Calculated properties

* Rb3Nb(O2)4 (I-42m): r2SCAN high-frequency dielectric constant ε∞ (r2SCAN) 2.67
* zinc-blende GaAs (F-43m), Pd on Ga's site: the study of a defect (r2SCAN, against HSE06's band edges, with one trapped carrier's self-interaction removed) E_f(defect) at EF = (EV + EC)/2 for the most favorable chemical potentials 1.70 eV
* CaGa4O7 (C2/c): DD-r2SCANH with spin-orbit coupling computed Eg 6.17 eV
* KV3O7 (Pmmn): r2SCAN+U largest site-resolved magnetic moment 0.66 Bohr magnetons, magnetic polarization J 0.00 T, energy of the lowest non-ferromagnetic order relative to the ferromagnetic state -9 meV per magnetic atom
* CsTmCdSe3 (Cmcm): r2SCAN+rVV10 G-modulus 19 GPa, modulus of elasticity 47 GPa
* TlHfF5 (P21/c): r2SCAN density 7.68 g/cm³, formation energy with respect to competing phases -19 meV/atom, E_coh per atom 5.36 eV atom⁻¹
* Li2MgCdP2 (P-4m2): r2SCAN+rVV10 atomic volume 18.2 A^3/atom
* Sr2CaAlO4F (Fmmm): an estimate of Ce³⁺'s light (r2SCAN+U ΔSCF and a learned potential's force constants) estimated ΔE_Stokes(Ce³⁺) 0.18 eV, estimated FWHM of each of the two Ce³⁺ emission bands at 300 K 170 meV
* MnAu (P4/mmm): r2SCAN largest site-resolved magnetic moment 4.20 Bohr magnetons, magnetic polarization J 0.00 T, magnitude of the spin polarization at the Fermi level 0.00 %, energy of the lowest non-ferromagnetic order relative to the ferromagnetic state -115 meV per magnetic atom [experiment: ordered moment 3.5 μB (distorted CsCl type, for Mn)]
* (11-20) Pt2In3 surface (P-3m1): r2SCAN+rVV10 γ_surf 1.20 J m-2
* Zr2GaN (P6_3/mmc): PBEsol atomic volume 15.8 A^3/atom
* CuGa5Se8 (C2): DD-r2SCANH with spin-orbit coupling excess of the smallest direct bandgap over the fundamental bandgap at the DD-r2SCANH level 0.00 eV
* HfO2 (Pca2_1), Ne_{i} defect: r2SCAN binding energy for single-Ne insertion -3.47 eV, ΔV_rel(Ne_i) 8.3 Å³, change in total magnetic moment of the cell on adding one Ne atom 0.00 Bohr magnetons
* MnPt2Al4 (R-3m): r2SCAN+rVV10 magnetic moment 0.00 μB/atom
* (110) Sr2CaZr3O9 surface (P4/mmm), atoms: as cut, against: GaAs: HSE06, as a correction to r2SCAN+rVV10 HSE06 ionization potential 9.25 eV, E_vac − EC (HSE06) 4.37 eV
* NiAs-type CoSb: r2SCAN+rVV10 formation energy per atom -0.05 eV atom⁻¹ [experiment: formation enthalpy -41.8 kJ/mol (hexagonal, 298 K)]
* Hg8Cd3RhTe8S4 (Cm): r2SCAN+rVV10 magnetic moment 0.00 μB/atom
* Li4TaNb3O12 (R3), Ti_{Nb} defect: the study of a defect (r2SCAN, along one configuration coordinate) FWHM of the defect emission band at 300 K 0.72 eV, defect electron-phonon coupling strength (Huang-Rhys S) 21.5
* Sr15CaGe16O48 (Fm-3m): r2SCANh atomic volume 10.8 A^3/atom
* (201) Sc2Au surface (Pnma): PBEsol workfunction 3.44 eV
* HfTi5C5 (C2/m), dilute Sb impurity: r2SCAN antimony heat of solution 3.75 eV, dissolution energy of antimony at saturation 4.61 eV, Sb impurity relaxation volume Ω_rel 4.6 Å³
* Y3PtAl3Ge2 (P-62m): r2SCAN G-modulus 57 GPa, modulus of elasticity 144 GPa
* BaAuGa (P2_13): r2SCAN+rVV10 formation energy per atom -0.72 eV atom⁻¹
* Zn2GeS4 (I-42m): HSE06 computed Eg 3.62 eV
* La4Nd4O7S4 (Cm): r2SCAN (remark: 4f moments left out) magnetic moment 0.00 μB/atom
* CeNi2Si2 (I4/mmm): r2SCAN formation energy per atom -0.81 eV atom⁻¹
* InS (Pnnm): the Wannier-Mott model (on r2SCAN's masses and permittivity) (remark: by the Wannier-Mott model) computed electron–hole binding energy counted in the optical gap E_opt 0.06 eV
* Ba3SiS5 (Pnma): r2SCAN formation energy per atom -2.03 eV atom⁻¹
* PaTiTc2 (Fm-3m): r2SCAN, harmonic frequency of the lowest-lying optic mode at the Brillouin-zone centre (r²SCAN, imaginary taken as negative) 120 cm⁻¹, ω_max(Γ) (r2SCAN, no LO-TO splitting) 228 cm⁻¹, minimum r2SCAN phonon frequency at cell-doubling zone-boundary points (negative if imaginary) 67 cm⁻¹, r²SCAN minimum phonon frequency (negative if imaginary, otherwise set to 0) 0 cm⁻¹, highest phonon frequency calculated with r2SCAN 240 cm⁻¹, mean vibrational frequency from the r²SCAN functional 136 cm⁻¹
* NaCrSi2O6 (C2/c): HSE06 (on a learned potential's structures, which DFT didn't relax again where its forces were small, with any size correction from that potential's own relaxations, and in HSE06's lattice) Em (Cu_i, lowest-barrier path, HSE06) 1.294 eV
* La3CuGe3 (Imm2): r2SCAN density 6.61 g/cm³, formation energy with respect to competing phases 48 meV/atom, E_coh per atom 4.73 eV atom⁻¹, electronic DOS g(EF) 0.46 per eV per atom
* ZrTa2B4 (Immm), (112) surface: r2SCAN (remark: on (112), O next to Ta, H to B, Ta and Zr) r2SCAN dissociative adsorption energy of H2O (adjacent fragments) -2.11 eV